Computed values

Meep, on r2SCAN with the gap of HSE06 predicts that Ba2La2MgTi3O12 (R-3m) has an efficiency of one zone of a flat lens at a wavelength of 532 nm of 44 %.

Meep, on r2SCAN with the gap of HSE06 predicts that baddeleyite-type TiO2 (P21/c) has an efficiency of one zone of a flat lens at a wavelength of 532 nm of 65 %.

Meep, on r2SCAN with the gap of HSE06 predicts that zinc-blende ScN has an efficiency of one zone of a flat lens at a wavelength of 532 nm of 61 %.

Meep, on r2SCAN with the gap of HSE06 predicts that SiTe$_{2}$ (I-42d, #122) has an efficiency of one zone of a flat lens at a wavelength of 532 nm of 78 %.

Meep, on r2SCAN with the gap of HSE06 gives GeS$_{2}$ (I-42d, #122) an efficiency of one zone of a flat lens at a wavelength of 532 nm of 56 %.

Meep, on r2SCAN with the gap of HSE06 gives TiLaSrN$_{3}$ (P4/nmm, #129) an efficiency of one zone of a flat lens at a wavelength of 532 nm of 19 %.